DFT results

Q: What does HSE06 + Boltzmann transport with a constant mean free path give for Mg3Pd intermetallic (P6_3cm) (r2SCAN-optimized geometry) (remark: the same calculation in r2SCAN missed its lab check)?
A: The Hall carrier concentration nH at 295 K (from the magnitude of the mean RH) is 18.3 ×10²² cm⁻³ and the μ_Hall/ℓ (T = 295 K, MFP ℓ in nm) is 0.279 cm² V⁻¹ s⁻¹.

Task: estimate the r2SCAN+SOC + Boltzmann transport with a constant mean free path result for Zr2Ir intermetallic (I4/mcm) (r2SCAN-optimized geometry) (remark: the same calculation in r2SCAN missed its lab check; the lattice has imaginary phonons at 295 K in one or more functionals; the mean Hall coefficient's sign depends on the scattering that is assumed).
Answer: Hall carrier concentration nH at 295 K (from the magnitude of the mean RH) 4.46 ×10²² cm⁻³ and μ_Hall/ℓ (T = 295 K, MFP ℓ in nm) 0.914 cm² V⁻¹ s⁻¹

Q: What does PBEsol + Boltzmann transport with a constant mean free path give for CaCd2 (P63/mmc) (r2SCAN structure) (remark: the same calculation in r2SCAN missed its lab check)?
A: The Hall carrier concentration nH at 295 K (from the magnitude of the mean RH) is 1.24 ×10²² cm⁻³ and the μ_Hall/ℓ (T = 295 K, MFP ℓ in nm) is 2.96 cm² V⁻¹ s⁻¹.

Q: What does LAK + Boltzmann transport with a constant mean free path give for the scandium germanide Sc5Ge3 (P6_3/mcm) (r2SCAN-optimized geometry) (remark: the same calculation in r2SCAN missed its lab check)?
A: The Hall carrier concentration nH at 295 K (from the magnitude of the mean RH) is 0.944 ×10²² cm⁻³ and the μ_Hall/ℓ (T = 295 K, MFP ℓ in nm) is 1.91 cm² V⁻¹ s⁻¹.